Calculated properties

Crystal	System	Method	Remark	Result
W/o-Hf0.5Zr0.5O2/W stack in short circuit ((001)-oriented Pca2_1 film, (110)-oriented metal)	8 cation planes thick, ordered alloy, bcc W strained to fit the film, abrupt single-domain model, polarization counted from cubic fluorite, with 1/2 O added and 1/2 H added for each outermost cation at its top interface, polarized away from the top interface	r2SCAN+rVV10	not checked against measurements	polarisation perpendicular to the film for its central atomic structure at E = 0, relative to Fm-3m fluorite 58.4 μC cm⁻²; electric displacement field at the center of the film 58.9 μC cm⁻²; mid-film ε⊥ (vs. bulk clamped to the film's in-plane lattice) -0.2 %; avg. out-of-plane polar cation–anion offset (bulk) 0.29 Å
tetragonal (P4mm) PbZr0.5Ti0.5O3(001) sandwiched between SrO-terminated SrIrO3(001) electrodes under short-circuit conditions	17 cation planes thick, ending in (Zr,Ti)O2, ordered alloy, cubic perovskite SrIrO3 strained to fit the film, abrupt single-domain model	r2SCAN+rVV10	not checked against measurements; a band edge is near the Fermi level in r2SCAN+rVV10, so carriers may spill into the film	out-of-plane zero-field polarization of the structure at the film center 66.8 μC cm⁻²
short-circuited SrVO3(001)/wurtzite AlN(0001)/SrVO3(001) capacitor with VO2-terminated electrodes	8 cation planes thick, cubic perovskite SrVO3 strained to fit the film, abrupt single-domain model	r2SCAN+rVV10	not checked against measurements; an electrode reconstructed	zero-field OOP polarization of the mid-film geometry (layered-hexagonal ref.) 130.4 μC cm⁻²; mid-film ε⊥ (vs. bulk clamped to the film's in-plane lattice) -0.4 %
hexagonal wurtzite Al0.67Sc0.33N(0001) slab between the Co-terminated (001) surfaces of two CoAl electrodes shorted together	8 cation planes thick, ordered alloy with zigzag chains of the rarer cation, CsCl-type CoAl strained to fit the film, abrupt single-domain model	r2SCAN+rVV10	not checked against measurements	zero-field OOP polarization of the mid-film geometry (layered-hexagonal ref.) 98.2 μC cm⁻²; mid-film ε⊥ (vs. bulk clamped to the film's in-plane lattice) -0.7 %; avg. out-of-plane polar cation–anion offset (bulk) 0.50 Å
hexagonal wurtzite Al0.67Sc0.33N(0001) slab between the Ti-terminated (111) surfaces of two TiN electrodes shorted together	8 cation planes thick, ordered alloy with zigzag chains of the rarer cation, at +2% biaxial strain, rock-salt TiN strained to fit the film, abrupt single-domain model	r2SCAN+rVV10	not checked against measurements	zero-field OOP polarization of the mid-film geometry (layered-hexagonal ref.) 99.9 μC cm⁻²; electric displacement field at the center of the film 103.0 μC cm⁻²; mid-film ε⊥ (vs. bulk clamped to the film's in-plane lattice) 1.1 %; avg. out-of-plane polar cation–anion offset (bulk) 0.43 Å
a shorted capacitor of polar (Pca21) ZrO2 (001) between Pt(111) electrodes	8 cation planes thick, fcc Pt strained to fit the film, abrupt single-domain model, polarization counted from cubic fluorite	r2SCAN+rVV10	not checked against measurements; the electrode is strained by up to 5.3%; an electrode reconstructed	polarisation perpendicular to the film for its central atomic structure at E = 0, relative to Fm-3m fluorite 58.5 μC cm⁻²; electric displacement field at the center of the film 58.8 μC cm⁻²; mid-film ε⊥ (vs. bulk clamped to the film's in-plane lattice) -0.3 %
shorted FeCAP made of (001)-oriented Pca21 ZrO2 and (0001)-oriented, molybdenum-terminated MoN electrodes	8 cation planes thick, NiAs-type MoN strained to fit the film, abrupt single-domain model, polarization counted from cubic fluorite	r2SCAN+rVV10	not checked against measurements; the electrode is strained by up to 7.6%	polarisation perpendicular to the film for its central atomic structure at E = 0, relative to Fm-3m fluorite 63.6 μC cm⁻²; electric displacement field at the center of the film 65.5 μC cm⁻²; mid-film ε⊥ (vs. bulk clamped to the film's in-plane lattice) -0.4 %
tetragonal (P4mm) BaTiO3(001) sandwiched between SrO-terminated SrMoO3(001) electrodes under short-circuit conditions	17 cation planes thick, ending in TiO2, cubic perovskite SrMoO3 strained to fit the film, abrupt single-domain model	r2SCAN+rVV10	not checked against measurements; carriers spilled into the film in r2SCAN+rVV10, so barriers and fields reflect a pinned band edge, not the interface	out-of-plane zero-field polarization of the structure at the film center 25.4 μC cm⁻²; electric displacement field at the center of the film 24.6 μC cm⁻²
a shorted capacitor of wurtzite Ga0.67Sc0.33N (0001) between Nb-ended NbN(111) electrodes	8 cation planes thick, ordered alloy with zigzag chains of the rarer cation, rock-salt NbN strained to fit the film, abrupt single-domain model	r2SCAN+rVV10	not checked against measurements; the electrode is strained by up to 6.2%	zero-field OOP polarization of the mid-film geometry (layered-hexagonal ref.) 115.2 μC cm⁻²; electric displacement field at the center of the film 114.8 μC cm⁻²; mid-film ε⊥ (vs. bulk clamped to the film's in-plane lattice) -0.3 %
a shorted capacitor of wurtzite Al0.67Sc0.33N (0001) between N-ended WN(0001) electrodes	8 cation planes thick, ordered alloy with zigzag chains of the rarer cation, NiAs-type WN strained to fit the film, abrupt single-domain model	r2SCAN+rVV10	not checked against measurements; an electrode reconstructed; a band edge is near the Fermi level in r2SCAN+rVV10, so carriers may spill into the film	zero-field OOP polarization of the mid-film geometry (layered-hexagonal ref.) 108.7 μC cm⁻²; electric displacement field at the center of the film 109.8 μC cm⁻²
Ru/o-HfO2/Ru stack in short circuit ((111)-oriented Pca2_1 film, (0001)-oriented metal)	6 cation planes thick, hcp Ru strained to fit the film, abrupt single-domain model, polarization counted from cubic fluorite	r2SCAN+rVV10	not checked against measurements	polarisation perpendicular to the film for its central atomic structure at E = 0, relative to Fm-3m fluorite 34.6 μC cm⁻²; electric displacement field at the center of the film 35.2 μC cm⁻²; mid-film ε⊥ (vs. bulk clamped to the film's in-plane lattice) 0.0 %; avg. out-of-plane polar cation–anion offset (bulk) 0.17 Å
short-circuited SrIrO3(001)/wurtzite AlN(0001)/SrIrO3(001) capacitor with SrO-terminated electrodes	8 cation planes thick, cubic perovskite SrIrO3 strained to fit the film, abrupt single-domain model	r2SCAN+rVV10	not checked against measurements; an electrode reconstructed; carriers spilled into the film in r2SCAN+rVV10, so barriers and fields reflect a pinned band edge, not the interface	zero-field OOP polarization of the mid-film geometry (layered-hexagonal ref.) 125.6 μC cm⁻²; electric displacement field at the center of the film 118.3 μC cm⁻²
tetragonal KNbO3(001) thin film (space group P4mm) with vanadium (001) top and bottom electrodes shorted together	17 cation planes thick, ending in NbO2, bcc V strained to fit the film, abrupt single-domain model	r2SCAN+rVV10	not checked against measurements; the electrode is strained by up to 5.8%; carriers spilled into the film in r2SCAN+rVV10, so barriers and fields reflect a pinned band edge, not the interface	out-of-plane zero-field polarization of the structure at the film center 28.6 μC cm⁻²
hexagonal wurtzite AlN(0001) slab between the O-terminated (100) surfaces of two IrO2 electrodes shorted together	8 cation planes thick, rutile IrO2 strained to fit the film, single domain	r2SCAN+rVV10	not checked against measurements; an electrode reconstructed; an interface reacted	zero-field OOP polarization of the mid-film geometry (layered-hexagonal ref.) 134.2 μC cm⁻²; electric displacement field at the center of the film 133.5 μC cm⁻²; mid-film ε⊥ (vs. bulk clamped to the film's in-plane lattice) -0.1 %
tetragonal (P4mm) BaTiO3(001) sandwiched between SrO-terminated SrRuO3(001) electrodes under short-circuit conditions	17 cation planes thick, ending in TiO2, cubic perovskite SrRuO3 strained to fit the film, abrupt single-domain model, with Al in place of all the outermost cations at its top interface, polarized toward the top interface	r2SCAN+rVV10	not checked against measurements	out-of-plane zero-field polarization of the structure at the film center 34.2 μC cm⁻²; mid-film ε⊥ (vs. bulk clamped to the film's in-plane lattice) 0.0 %; avg. out-of-plane polar cation–anion offset (bulk) 0.14 Å
a shorted capacitor of wurtzite Al0.67Sc0.33N (0001) between Pt(111) electrodes	8 cation planes thick, ordered alloy with zigzag chains of the rarer cation, fcc Pt strained to fit the film, abrupt single-domain model, with Si in place of all the outermost cations at its top interface, polarized away from the top interface	r2SCAN+rVV10	not checked against measurements	zero-field OOP polarization of the mid-film geometry (layered-hexagonal ref.) 107.6 μC cm⁻²; electric displacement field at the center of the film 108.7 μC cm⁻²; mid-film ε⊥ (vs. bulk clamped to the film's in-plane lattice) 0.4 %; avg. out-of-plane polar cation–anion offset (bulk) 0.50 Å
metal-ferroelectric-metal stack of (111)-oriented Pca2_1 Hf0.5Zr0.5O2 and Pt(111) electrodes at zero bias	4 cation planes thick, ordered alloy, fcc Pt strained to fit the film, abrupt single-domain model, polarization counted from cubic fluorite	r2SCAN+rVV10	not checked against measurements; rough, as the film has no bulk-like middle; an electrode reconstructed	polarisation perpendicular to the film for its central atomic structure at E = 0, relative to Fm-3m fluorite 32.4 μC cm⁻²; mid-film ε⊥ (vs. bulk clamped to the film's in-plane lattice) 0.0 %
hexagonal wurtzite AlN(0001) slab between the Ti-terminated (111) surfaces of two TiN electrodes shorted together	16 cation planes thick, rock-salt TiN strained to fit the film, abrupt single-domain model	r2SCAN+rVV10	not checked against measurements	zero-field OOP polarization of the mid-film geometry (layered-hexagonal ref.) 135.6 μC cm⁻²; mid-film ε⊥ (vs. bulk clamped to the film's in-plane lattice) 0.0 %; avg. out-of-plane polar cation–anion offset (bulk) 0.59 Å
a shorted capacitor of tetragonal (P4mm) BaTiO3 (001) between Co-ended CoAl(001) electrodes	16 cation planes thick, ending in TiO2 below and BaO above, CsCl-type CoAl strained to fit the film, abrupt single-domain model, polarized away from the top interface	r2SCAN+rVV10	not checked against measurements; carriers spilled into the film in r2SCAN+rVV10, so barriers and fields reflect a pinned band edge, not the interface	out-of-plane zero-field polarization of the structure at the film center 27.8 μC cm⁻²
tetragonal (P4mm) PbTiO3(001) sandwiched between RuO2-terminated SrRuO3(001) electrodes under short-circuit conditions	17 cation planes thick, ending in PbO, cubic perovskite SrRuO3 strained to fit the film, abrupt single-domain model	r2SCAN+rVV10	not checked against measurements; a band edge is near the Fermi level in r2SCAN+rVV10, so carriers may spill into the film	out-of-plane zero-field polarization of the structure at the film center 70.1 μC cm⁻²; electric displacement field at the center of the film 67.7 μC cm⁻²
a shorted capacitor of wurtzite ZnO (0001) between Ir(111) electrodes	8 cation planes thick, fcc Ir strained to fit the film, abrupt single-domain model	r2SCAN+rVV10	not checked against measurements; carriers spilled into the film in r2SCAN+rVV10, so barriers and fields reflect a pinned band edge, not the interface	zero-field OOP polarization of the mid-film geometry (layered-hexagonal ref.) 87.7 μC cm⁻²; electric displacement field at the center of the film 90.0 μC cm⁻²
V/o-ZrO2/V stack in short circuit ((001)-oriented Pca2_1 film, (110)-oriented metal)	8 cation planes thick, bcc V strained to fit the film, abrupt single-domain model, polarization counted from cubic fluorite	r2SCAN+rVV10	not checked against measurements; a band edge is near the Fermi level in r2SCAN+rVV10, so carriers may spill into the film	polarisation perpendicular to the film for its central atomic structure at E = 0, relative to Fm-3m fluorite 47.0 μC cm⁻²; electric displacement field at the center of the film 45.2 μC cm⁻²
Mo/o-Hf0.5Zr0.5O2/Mo stack in short circuit ((001)-oriented Pca2_1 film, (110)-oriented metal)	8 cation planes thick, ordered alloy, bcc Mo strained to fit the film, abrupt single-domain model, polarization counted from cubic fluorite	r2SCAN+rVV10	not checked against measurements	polarisation perpendicular to the film for its central atomic structure at E = 0, relative to Fm-3m fluorite 53.5 μC cm⁻²; electric displacement field at the center of the film 52.9 μC cm⁻²; mid-film ε⊥ (vs. bulk clamped to the film's in-plane lattice) 0.0 %; avg. out-of-plane polar cation–anion offset (bulk) 0.29 Å
shorted FeCAP made of (001)-oriented Pca21 Hf0.5Zr0.5O2 and (0001)-oriented, tungsten-terminated WN electrodes	8 cation planes thick, ordered alloy, NiAs-type WN strained to fit the film, abrupt single-domain model, polarization counted from cubic fluorite	r2SCAN+rVV10	not checked against measurements; the electrode is strained by up to 7.2%	polarisation perpendicular to the film for its central atomic structure at E = 0, relative to Fm-3m fluorite 55.2 μC cm⁻²; electric displacement field at the center of the film 55.1 μC cm⁻²; mid-film ε⊥ (vs. bulk clamped to the film's in-plane lattice) -0.2 %
shorted MIM capacitor with a wurtzite Al0.67Sc0.33N(0001) dielectric and Al(111) electrodes	8 cation planes thick, ordered alloy with zigzag chains of the rarer cation, fcc Al strained to fit the film, abrupt single-domain model, with 2/3 N added for each outermost cation at its top interface, polarized toward the top interface	r2SCAN+rVV10	not checked against measurements; an electrode reconstructed	zero-field OOP polarization of the mid-film geometry (layered-hexagonal ref.) 107.2 μC cm⁻²; electric displacement field at the center of the film 107.3 μC cm⁻²; mid-film ε⊥ (vs. bulk clamped to the film's in-plane lattice) 0.1 %
a shorted capacitor of polar (Pca21) HfO2 (111) between Mo-ended MoN(0001) electrodes	6 cation planes thick, NiAs-type MoN strained to fit the film, abrupt single-domain model, polarization counted from cubic fluorite	r2SCAN+rVV10	not checked against measurements; the electrode is strained by up to 5.9%	polarisation perpendicular to the film for its central atomic structure at E = 0, relative to Fm-3m fluorite 31.4 μC cm⁻²; electric displacement field at the center of the film 31.1 μC cm⁻²; mid-film ε⊥ (vs. bulk clamped to the film's in-plane lattice) 0.0 %
tetragonal (P4mm) PbZr0.5Ti0.5O3(001) sandwiched between SrO-terminated SrMoO3(001) electrodes under short-circuit conditions	17 cation planes thick, ending in (Zr,Ti)O2, ordered alloy, cubic perovskite SrMoO3 strained to fit the film, abrupt single-domain model	r2SCAN+rVV10	not checked against measurements; carriers spilled into the film in r2SCAN+rVV10, so barriers and fields reflect a pinned band edge, not the interface	out-of-plane zero-field polarization of the structure at the film center 70.1 μC cm⁻²; electric displacement field at the center of the film 67.0 μC cm⁻²
Ru/o-Hf0.5Zr0.5O2/Ru stack in short circuit ((111)-oriented Pca2_1 film, (0001)-oriented metal)	4 cation planes thick, ordered alloy, hcp Ru strained to fit the film, abrupt single-domain model, polarization counted from cubic fluorite	r2SCAN+rVV10	not checked against measurements; rough, as the film has no bulk-like middle	polarisation perpendicular to the film for its central atomic structure at E = 0, relative to Fm-3m fluorite 36.4 μC cm⁻²; mid-film ε⊥ (vs. bulk clamped to the film's in-plane lattice) 0.1 %
a shorted capacitor of wurtzite GaN (0001) between W-ended WN(0001) electrodes	8 cation planes thick, NiAs-type WN strained to fit the film, single domain	r2SCAN+rVV10	not checked against measurements; an interface reacted; carriers spilled into the film in r2SCAN+rVV10, so barriers and fields reflect a pinned band edge, not the interface	zero-field OOP polarization of the mid-film geometry (layered-hexagonal ref.) 135.5 μC cm⁻²; electric displacement field at the center of the film 137.4 μC cm⁻²
shorted FeCAP made of (001)-oriented Pca21 Hf0.5Zr0.5O2 and (111)-oriented, titanium-terminated TiN electrodes	8 cation planes thick, ordered alloy, rock-salt TiN strained to fit the film, abrupt single-domain model, polarization counted from cubic fluorite, with 1/6 O removed for each outermost cation at its top interface, polarized away from the top interface	r2SCAN+rVV10	not checked against measurements; the film became distorted at an interface	polarisation perpendicular to the film for its central atomic structure at E = 0, relative to Fm-3m fluorite 50.1 μC cm⁻²; electric displacement field at the center of the film 49.3 μC cm⁻²; mid-film ε⊥ (vs. bulk clamped to the film's in-plane lattice) 0.2 %; avg. out-of-plane polar cation–anion offset (bulk) 0.29 Å
a shorted capacitor of tetragonal (P4mm) PbTiO3 (001) between Pt(001) electrodes	17 cation planes thick, ending in TiO2, fcc Pt strained to fit the film, abrupt single-domain model, with Sn in place of all the outermost cations at its top interface, polarized away from the top interface	r2SCAN+rVV10	not checked against measurements	out-of-plane zero-field polarization of the structure at the film center 90.8 μC cm⁻²; electric displacement field at the center of the film 90.5 μC cm⁻²; mid-film ε⊥ (vs. bulk clamped to the film's in-plane lattice) -0.1 %; avg. out-of-plane polar cation–anion offset (bulk) 0.41 Å
a shorted capacitor of wurtzite ZnO (0001) between N-ended NbN(111) electrodes	8 cation planes thick, rock-salt NbN strained to fit the film, abrupt single-domain model	r2SCAN+rVV10	not checked against measurements; an electrode reconstructed; carriers spilled into the film in r2SCAN+rVV10, so barriers and fields reflect a pinned band edge, not the interface	zero-field OOP polarization of the mid-film geometry (layered-hexagonal ref.) 86.4 μC cm⁻²